DFT results

formula; case; method; remark; thermodynamic threshold energy at 0 K [eV]
ionizing collision of an electron with a free SiH(NCO) molecule producing Si(NCO) + H⁺ + 2e; -; r2SCAN-D4//ωB97X-D3(BJ); not checked against measurements; 16.56
gas-phase dissociative electron attachment e⁻ + Rh(acac) → Rh + acac⁻; acac: acetylacetonato; B2GP-PLYP-D3(BJ)//ωB97X-D3(BJ); "not checked against measurements; a ground state's spin is unsure; an atom's spin-orbit lowering may be too small"; 0.51
the gas-phase dissociative electron attachment e⁻ + MnBr2 → MnBr + Br⁻; -; r2SCAN-D4//ωB97X-D3(BJ); not checked against measurements; 0.61
O⁻ + SbO⁺ ion-pair channel of gas-phase SbO2 under electron impact; -; ωB97M-V//ωB97X-D3(BJ); not checked against measurements; 9.68
the gas-phase dissociative ionization e⁻ + IrMe(CO) → Ir(CO)⁺ + CH3 + 2 e⁻; -; ωB97M-V//ωB97X-D3(BJ); "not checked against measurements; unsure, as CCSD(T) disagrees; includes a large, rough spin-orbit shift"; 10.66
gas-phase dissociative electron attachment e⁻ + Mg(tBu)Cl → MgCl⁻ + tBu; -; PBE0-D3(BJ)//ωB97X-D3(BJ); not checked against measurements; 0.32
reaction Hf(SH)4(g) + e⁻ → Hf(SH)3(g) + SH⁻(g); -; r2SCAN-D4//ωB97X-D3(BJ); not checked against measurements; 1.88
ionizing collision of an electron with a free RuH2(PF3)4 molecule producing RuH(PF3)4 + H⁺ + 2e; -; ωB97M-V//ωB97X-D3(BJ); not checked against measurements; 16.71
loss of I⁻ from SnOI on gas-phase electron attachment to leave neutral SnO; -; B2GP-PLYP-D3(BJ)//ωB97X-D3(BJ); not checked against measurements; -2.36
gas-phase ion-pair formation e⁻ + ZnCl(StBu) → ZnCl⁻ + StBu⁺ (rearranged) + e⁻; -; B2GP-PLYP-D3(BJ)//ωB97X-D3(BJ); not checked against measurements; 7.63
the gas-phase dissociative electron attachment e⁻ + RhCp(PH3) → RhCp⁻ + PH3; -; B2GP-PLYP-D3(BJ)//ωB97X-D3(BJ); "not checked against measurements; a ground state's spin is unsure"; 1.07
gas-phase dissociative ionization e⁻ + GeCl(NMe2) → GeCl + NMe2⁺ + 2 e⁻; -; B2GP-PLYP-D3(BJ)//ωB97X-D3(BJ); "not checked against measurements; a ground state's spin is unsure; the ion is taken intact, though it has a lower isomer"; 12.22
loss of I⁻ from ScI2(OH) on gas-phase electron attachment to leave neutral ScI(OH); -; B2GP-PLYP-D3(BJ)//ωB97X-D3(BJ); not checked against measurements; 0.95
the gas-phase dissociative electron attachment e⁻ + AlF2Br → AlF2 + Br⁻; -; CCSD(T)//ωB97X-D3(BJ); not checked against measurements; 1.02
gas-phase ion-pair formation e⁻ + SiCl3(OMe) → SiCl2(OMe)⁺ + Cl⁻ + e⁻; -; CCSD(T)//ωB97X-D3(BJ); not checked against measurements; 8.53
gas-phase dipolar dissociation e⁻ + GeH2(C2H4) → GeH2⁻ + C2H4⁺ + e⁻; -; CCSD(T)//ωB97X-D3(BJ); not checked against measurements; 10.11
the gas-phase dissociative electron attachment e⁻ + Sc(SiH3)Cl2 → Sc(SiH3)Cl + Cl⁻; -; r2SCAN-D4//ωB97X-D3(BJ); not checked against measurements; 1.79
the gas-phase dissociative electron attachment e⁻ + InF3(py) → InF2(py) + F⁻; py: pyridine; r2SCAN-D4//ωB97X-D3(BJ); not checked against measurements; 1.45
loss of Br⁻ from SiCl3Br on gas-phase electron attachment to leave neutral SiCl3; -; PBE0-D3(BJ)//ωB97X-D3(BJ); not checked against measurements; 0.57
Cl⁻ + AlCl(OH2)⁺ ion-pair channel of gas-phase AlCl2(OH2) under electron impact; -; r2SCAN-D4//ωB97X-D3(BJ); not checked against measurements; 7.58
gas-phase DEA channel AlH3(thf) + e⁻ → AlH2(thf)⁻ (weakly bound fragment complex) + H; thf: tetrahydrofuran; CCSD(T)//ωB97X-D3(BJ); not checked against measurements; 3.29
gas-phase dipolar dissociation e⁻ + BH2(OH2) → BH2⁻ + H2O⁺ + e⁻; -; ωB97M-V//ωB97X-D3(BJ); "not checked against measurements; a ground state's spin is unsure; the neutral has a lower form"; 12.78
gas-phase dissociative ionization e⁻ + TiCl3(OSiMe3) → TiCl3 + OSiMe3⁺ (rearranged) + 2 e⁻; -; PBE0-D3(BJ)//ωB97X-D3(BJ); not checked against measurements; 10.72
the gas-phase dissociative ionization e⁻ + TeF → Te + F⁺ + 2 e⁻; -; r2SCAN-D4//ωB97X-D3(BJ); not checked against measurements; 21.05
the gas-phase dissociative ionization e⁻ + AcOnBu → CH3CH2CH2CHOC(O)CH3 + H⁺ + 2 e⁻; parent molecule: butyl acetate; B2GP-PLYP-D3(BJ)//ωB97X-D3(BJ); this method's mean absolute error is over its lab check's limit; 17.64
the gas-phase dissociative electron attachment e⁻ + RhF5 → RhF4 + F⁻; -; CCSD(T)//ωB97X-D3(BJ); not checked against measurements; -1.92
gas-phase ion-pair formation e⁻ + CH2(SiMe3)2 → (CH3)3SiCH2Si(CH2)(CH3)2⁺ (rearranged) + H⁻ + e⁻; parent molecule: bis(trimethylsilyl)methane; PBE0-D3(BJ)//ωB97X-D3(BJ); not checked against measurements; 9.33
gas-phase dissociative electron attachment e⁻ + AlH2(OMe) → AlH(OMe)⁻ + H; -; PBE0-D3(BJ)//ωB97X-D3(BJ); not checked against measurements; 2.30
loss of Cl⁻ from COCl2 on gas-phase electron attachment to leave neutral ClCO; -; B2GP-PLYP-D3(BJ)//ωB97X-D3(BJ); not checked against measurements; -0.34
gas-phase ion-pair formation e⁻ + SiMe2(iBu) → SiMe2⁻ + iBu⁺ (rearranged) + e⁻; -; CCSD(T)//ωB97X-D3(BJ); not checked against measurements; 8.69
gas-phase dissociative electron attachment e⁻ + MeCH=NH → CH3CHN⁻ + H; parent molecule: ethanimine; B2GP-PLYP-D3(BJ)//ωB97X-D3(BJ); not checked against measurements; 3.14
gas-phase dissociative ionization e⁻ + Ru(allyl)I(CO)2 → RuI(CO)2 + allyl⁺ + 2 e⁻; -; r2SCAN-D4//ωB97X-D3(BJ); not checked against measurements; 10.64